formula; symmetry; system; functional; remark; result
a-In-Zn-O (cation ratio In:Zn = 1:3); -; "Zn atom (bonded to 4 O; 3.08 Å from the defect) at an O vacancy with one H 2.5 Å away (charge -1; as H on metal; the missing O was bonded to 1 In and 3 Zn; the metals nearest to the vacant site are Zn at 1.5 Å, Zn at 1.7 Å, In at 2.1 Å, Zn at 2.1 Å and Zn at 3.1 Å)"; LAK on r2SCAN geometries; "such values missed their lab check; a learned potential made the glass; it may ionize in a larger cell; metals trap two of the electrons, and in HSE06 such forms are almost never as stable as charge +1"; quadrupole coupling C_Q of ⁶⁷Zn -16.2 MHz
Si(100)-(2×1) slab with one H per dimer atom, after 5.1 HF molecules per nm² are adsorbed; -; removal of one surface atom as SiF4(g), surface area of 1.18 nm² per cell; RPBE//r2SCAN+rVV10; "not checked against measurements; a rebuilt layer, which a real surface needn't reach; an upper bound"; removal energy (at the easiest site found, with any ligands taken from the surface) 1.99 eV
CuAu-ordered GaAlAs2; P-4m2; Rh on Al's site, an ordered alloy; r2SCAN meta-GGA; -; "distance from the Rh atom to its nearest neighbour, As (charge -2) 2.41 Å; displacement of the Rh atom from the lattice site (charge -2) 0.16 Å"
antipolar Pbca phase of Hf₀.₅Zr₀.₅O₂ with Ga and P substituted on 3.12% and 3.12% of the cation sites, respectively; -; fully relaxed, single Hf₁₅Zr₁₅GaPO₆₄ SQS; r2SCAN meta-GGA; not checked against measurements; energy relative to the polar Pca21 phase 5.2 meV per formula unit
O dangling bond backed by one Al near the amorphous Al₂O₃/monolayer WSe₂ interface; -; 1.1 Å into the amorphous Al2O3 from interface 2, total charge 0, reaction: O-H → bare O + H on a nearby anion; r2SCAN+rVV10; "one path at one site in one model; not checked against measurements"; "forward barrier 0.93 eV; reverse barrier 0.13 eV; reaction energy (final less initial state) 0.80 eV"
the reaction Si2H6* → SiH3SiH2* + H* on Si-terminated tetragonal MoSi2(112) precovered with 2.4 (CH3)3CN per nm²; -; 1.65 nm² cell; rev-vdW-DF2; not checked against measurements; reaction energy (each species adsorbed separately) -0.79 eV
amorphous SiO₂ surface carrying 4.1 × 10¹⁴ OH/cm²; -; "band of the symmetric Si-C stretch of CH3 bonded to Si (mixed with the motion of the slab's own bonds; symmetric Si-O stretch of O bonded to two Si; one mode per cell) at the reacting site after the step O-H* + SiMe3(NMe2) → O-SiMe2(NMe2)* + CH4, in-plane cell area of 1.5 nm²"; rev-vdW-DF2; "such values missed their lab check in r2SCAN+rVV10; one small patch, and a learned potential made the glass; the product may have lower forms; less sure, as it couples to atoms that were held"; harmonic wavenumber 705 cm-1
Ni in place of one Mo atom in the top plane of the Mo(100) surface; -; -; r2SCAN+rVV10 on rescaled rev-vdW-DF2 geometries; the same calculation in rev-vdW-DF2 missed its lab check on pure metals; substitution energy (Ni taken from ferromagnetic solid Ni, Mo returned to solid Mo) -0.58 eV
the aqueous equilibrium [MoO(OH)4]⁻ + HF ⇌ [MoOF(OH)3(H2O)]⁻; -; -; ωB97M-V/SMD//B3LYP-D4 with 12 explicit outer waters; not checked against measurements, and ωB97M-V/SMD's mean absolute error on binding constants is 2.5 log units; "log10 of the equilibrium constant at 25 °C 4.5; standard Gibbs energy of reaction at 25 °C -25.6 kJ/mol"
aqueous Ge-Ge bond oxidation with H₂O₂ as the oxidant in the GeH(GeH₃)(SiH₃)-GeH₃ cluster used to model SiGe; -; one-step oxidation pathway at c_etchant = 1 M, model with 3 additional explicit H₂O; ωB97M-V/C-PCM//B3LYP-D4; "this method missed its lab check; the change with temperature is unreliable; ωB97M-V's barriers for Ge and SiGe are far above those from measured etch rates"; log10 of the Eyring rate per bond in s⁻¹ (80 °C, 1 mol/L of etchant) -14.6
breaking of the Si–N bond by an aqueous H₂PO₄⁻ ion in a Si(OSiH₃)(NH₂)₂-NHSiH₃ cluster representing silicon oxynitride; -; explicit solvation by 3 further H2O, 1 mol dm⁻³ etchant, by an associative mechanism; LC-ωPBE-D3(BJ)/SMD//B3LYP-D4; this method missed its lab check; Gibbs energy of the product complex relative to the separated reactants (25 °C) -27.7 kJ/mol
an O vacancy in amorphous In-Ga-Zn oxide (In:Ga:Zn = 10:1:1); -; Fermi level at the conduction band minimum, against ½O2; HSE06 (relaxed in HSE06); "a learned potential made the glass; not checked against measurements"; standard deviation over samples of the formation energy at the most stable site (charge +2) 0.17 eV
W(CH₃)₆* → W(CH₃)₅* + CH₃* on silicon-terminated tetragonal WSi₂(112) with 6.4 preadsorbed Cl/nm²; -; in-plane cell area 1.24 nm²; optB88-vdW//rev-vdW-DF2; "the same calculation in rev-vdW-DF2 missed its lab check on clean surfaces' barriers; the layer has a lower arrangement that the search missed; the surface itself rearranges; the layer rearranges into a higher form than its reference, and a lower one may exist; may include a further rebuilding of the surface; any barrier to entering the layer is left out; no saddle, as the path falls straight to the products; further bonds break past the saddle"; energy of the proposed path's top relative to the gas-phase reactant -0.60 eV
B1 magnesium oxide; -; iron interstitial (Feᵢ), defect charge +3, spin moment 5 μ_B, concentration 1·10²⁰ cm⁻³, neglecting scattering by free electrons and holes; HSE06 (partly with r2SCAN force constants) + T-matrix and Boltzmann transport; "the same calculation in r2SCAN missed its lab check on dopants that give free carriers; the defect's scattering is probably a little low; leaves out scattering by the defect's spin or reorientation"; "mean phonon-defect scattering rate (2 THz) 510 ns⁻¹; mean phonon-defect scattering rate (3 THz) 1100 ns⁻¹; mean phonon-defect scattering rate (4 THz) 380 ns⁻¹; mean phonon-defect scattering rate (6 THz) 310 ns⁻¹; mean phonon-defect scattering rate (8 THz) 280 ns⁻¹; mean phonon-defect scattering rate (12 THz) 350 ns⁻¹"
a-In-Zn-O (cation ratio In:Zn = 5:1); -; "H atom (of a hydroxyl; nearest O at 1.000 and 1.55 Å; its O has Zn at 1.91 Å (which has 3 O), Zn at 1.96 Å (4 O)) at interstitial H (charge -1; as a hydroxyl; nearest metals Zn at 2.4 Å, Zn at 2.4 Å, Zn at 2.5 Å, In at 2.5 Å and In at 3.1 Å)"; HSE06 on r2SCAN geometries; "such values missed their lab check, which had only other elements; a learned potential made the glass; metals trap two of the electrons, and in HSE06 such forms are almost never as stable as charge +1; includes a lasting rearrangement of the glass"; "quadrupole coupling C_Q of ²H 0.187 MHz; field-gradient asymmetry η 0.01"
gold (Au); Fm3̄m; P on Au's site at the intrinsic stacking fault on (111); r2SCAN (VASP); -; "Bader charge of P (on the site nearest the fault plane) 0.1 e; shortest P-Au distance (on the site nearest the fault plane) 2.463 Å; displacement of P off its site (on the site nearest the fault plane) 0.69 Å; Bader charge of P (far from the fault) 0.1 e; shortest P-Au distance (far from the fault) 2.519 Å; displacement of P off its site (far from the fault) 0.61 Å"
non-crystalline GeO₂; -; one H2O molecule, at one cell's bottleneck, in a ring of 11 Ge and 11 O atoms, centred 2.18 Å from the nearest atom of the undisturbed glass, closest contact H to O 1.89 Å; transition-state theory on r2SCAN+rVV10; "not checked against measurements; a learned potential made the glass; may hold only below about 10^-1 Pa; uncertain by an order of magnitude or more; a real film may be far more permeable"; log10 of the permeability in mol/(m s Pa) (that cell's, dilute gas, 25 °C) -12.9
wurtzite AlN; P63mc; Ca on Al's site next to Mg on Al's site, charge -1, spin 1/2, about Cs symmetry, nucleus: Mg with 4 N at 2.00 to 2.08 Å, part of the defect, 2.08 Å from the atom with the most spin; r2SCAN on HSE06 geometries; -; "quadrupole coupling eQVzz/h of ²⁵Mg 11.1 MHz; net spin on the atom (in its Voronoi cell) -0.001 electrons"
the aqueous oxidation of the Si-Si bond of Si(OH)3-Si(SiH3)(GeH3)2 (a cluster model of SiGe) by HO2⁻; -; 3 further explicit waters, etchant at 1 mol/L, multistep oxidation; LC-ωPBE-D3(BJ)/SMD//B3LYP-D4; this method missed its lab check; "Gibbs energy of the reactant complex relative to the separated reactants (25 °C) -17.3 kJ/mol; Gibbs energy of the first transition state relative to the separated reactants (Si-O forms and H transfer, 25 °C) 23.6 kJ/mol; Gibbs energy of the intermediate relative to the separated reactants (adduct, 25 °C) 1.6 kJ/mol; Gibbs energy of the second transition state relative to the separated reactants (Si-O forms, Si-Si breaks, O-O breaks and H transfer, 25 °C) 43.3 kJ/mol; Gibbs energy of the product complex relative to the separated reactants (25 °C) -514.9 kJ/mol"
SnSSe (S-Sn-Se from the bottom) on ZrS₂ bilayer with both layers on AbC sites; -; bottom-up stacking notation, uppercase anions, strained into a commensurate 1×1 cell; DFT-LDA; not checked against measurements; "valence band maximum relative to the vacuum above -5.985 eV; conduction band minimum relative to the vacuum above -5.415 eV"
surface reaction CH₃CO_ads → CH₃_ads + CO_ads over Rh(100); -; -; r2SCAN+rVV10//rev-vdW-DF2; not checked against measurements; reaction energy (each species adsorbed separately) -0.20 eV
anatase TiO2 (I41/amd) with H on 3.12% of the O sites (1.8×10²¹ cm⁻³); -; periodic array of neutral dopants, at the undoped r2SCAN lattice, no spin-orbit coupling; TASK on r2SCAN geometries; not checked against measurements; computed band gap of the undoped host 2.994 eV
the reaction Sc(Me-amd)Cp2* + H* → ScCp2* + HMe-amd* on Sc/Si-terminated ScSi(010) (axes c < a < b); -; HMe-amd: N,N'-dimethylacetamidine, Me-amd: N,N'-dimethylacetamidinate; RPBE//rev-vdW-DF2; "this method puts whole depositions too far uphill; an adsorbate's ring lies on the surface, and has nearly left its metal"; reaction energy (each species adsorbed separately) 0.51 eV
β-Mo₂N, clean (001) surface; -; ordered monolayer of the carboxylic acid C19H38O2 (R-COOH → RCOO* + ½ H2, R = octadecyl); BEEF-vdW on rev-vdW-DF2 geometries; "not checked against measurements; r2SCAN+rVV10's magnetism here may be an artefact; the uncoated surface has a lower, rebuilt form; a small difference, which magnifies errors"; reaction energy per added molecule (on going from 3.69 to 5.54 per nm², negative if favourable) -2.3 eV